We ran rev-vdW-DF2 on the reaction CH3CH2I* → CH3CHI* + H* on Rh(111) precovered with 3.0 CH2CHCH2 per nm² (1.01 nm² cell) (remark: this method missed its lab check on clean surfaces' barriers; the barrier may be too high, as the path starts above the reactants' lowest state) and found that its reaction barrier measured from the adsorbed reactant is 0.98 eV.
When the cleavage reaction Si$_2$H$_6$(a) → 2 SiH$_3$(a) on the (CH$_3$)$_3$CN-covered Mo(110) facet (1.7 (CH$_3$)$_3$CN per square nanometre) (1.75 nm² cell) is calculated with rev-vdW-DF2 (remark: this method missed its lab check on clean surfaces' barriers; an adsorbed state may be short-lived; only a state on top of the layer, and a chemisorbed one may have been missed; it may split as it lands; the path may rise further; only an estimate, as no saddle converged; further bonds break past the saddle), the reaction barrier measured from the adsorbed reactant is 0.44 eV.
When the reaction Ir(acac)(CO)2* → Ir(acac)(CO)* + CO* on Ir(211) precovered with 7.7 CO per nm² (1.82 nm² cell, acac: acetylacetonate) is calculated with r2SCAN+rVV10//rev-vdW-DF2 (remark: the same calculation in rev-vdW-DF2 missed its lab check on clean surfaces' barriers; an adsorbed state may be short-lived; it may split as it lands), the reaction barrier measured from the adsorbed reactant is 0.02 eV.